Calculated properties

Crystal, Symmetry, Functional, mh* (harmonic average over directions) [m_0], Voigt–Reuss–Hill shear modulus [GPa], E_Hill [GPa], C11 [GPa], C12 [GPa]
Sc2Ge2Te5, #164, rVV10, 0.815, 20.83, 52.39, 74.91, 20.26